## Ba3Sc4O9 in R-3m, point defect V_O, site 18h at 0.16 0.84 0.78
r2SCAN with HSE06 band edges results
remark: further charges may be stable
full width at half maximum of the emission band at 300 K for hole capture at charge +1: 0.63 eV

## AgCu2SbS4 in I-42m, point defect V_Sb
r2SCAN with HSE06 band edges results
remark: further charges may be stable
(0/+) donor level above the valence band: 0.67 eV
(0/+) donor level below the conduction band: 0.04 eV

## calcium indate in Fd-3m, point defect Pm_Ca
HSE06 results
remark: further charges may be stable; 4f levels left out
(0/+) donor level above the valence band: 3.51 eV
(0/+) donor level below the conduction band: 0.05 eV

## BaFe2(P2O7)2 in P-1, (001) slab, O-terminated, with PO beneath, from the bulk band edges
r2SCAN+U results
electron affinity χ: 6.97 eV

## monoclinic HfO2 in P21/c, Si on Hf's site next to a vacancy of O
r²SCAN results
remark: some electrons of Si_Hf–v_O(-4) may be the host's own
metastable (4−/3−) transition level above the valence band: 4.33 eV

## Ti0.25Hf0.75P2 in Pnma, disordered solid solution
r²SCAN results
volume: 15.9 Å3/atom

## MgBeSe2 in I-42d, (110) surface, ending in Se over MgBe
r²SCAN results
azimuthally averaged tensile surface stress: 0.4 N/m

## GaSb, W migration by the interstitial mechanism, zinc-blende, charge 0
RPA+ on r2SCAN's orbitals results
remark: At the highest saddle the closed shell isn't the lowest electronic state; If the spin changes on the way, to 2 unpaired electrons, the barrier in r2SCAN in the smaller cell could be as low as 1.24 eV; In r2SCAN, in the smaller cell, this record's own spin lies at only 1.50 eV at the highest saddle of the path with 2 unpaired electrons; If the spin changes on the way, to 4 unpaired electrons, the barrier in HSE06 could be as low as 1.10 eV
3D migration barrier: 1.67 eV

## calcium metavanadate in C2/m, (111) slab, O-terminated, with O and O beneath, from the bulk band edges
HSE06 results
electron affinity χ: 4.28 eV

## Cu2CdSiSe4 in Pmn21, Dy on Cd's site
r2SCAN with HSE06 band edges results
remark: further charges may be stable; 4f levels left out
(0/+) donor level above the valence band: 1.55 eV
(0/+) donor level below the conduction band: 0.02 eV

## C4H4N4O2Zn in P21/c, (10-2) slab, H-terminated, with O beneath
r2SCAN+rVV10 results
γ_surf: 0.32 J m-2

## tetragonal yttrium oxyfluoride in P4/nmm, (101) slab, F-terminated, with O beneath
r²SCAN results
vertical relaxation of surface fluorine (negative towards the centre of the slab): -0.43 Å

## cobalt(II) perchlorate in R-3
r2SCAN+rVV10 results
energy of exfoliation: 12.4 meV/Å²
E_exf per atom: 22 meV atom⁻¹
monolayer IP: 7.66 eV
monolayer EA: 5.81 eV

## La6WO12 in R-3, point defect La_i
HSE06 results
(2+/3+) triple donor level above the valence band: 3.01 eV
(2+/3+) triple donor level below the conduction band: 1.56 eV

## BaP4Te2 in Pnma, interstitial H
HSE06 results
remark: further charges may be stable
(−/+) transition level above the valence band: 0.99 eV
(−/+) transition level below the conduction band: 0.71 eV

## hafnium trisulfide in Cmcm, point defect F_S, site 4c at 0 0.72 0.25
HSE06 results
(−/+) transition level above the valence band: 1.44 eV
(−/+) transition level below the conduction band: 0.35 eV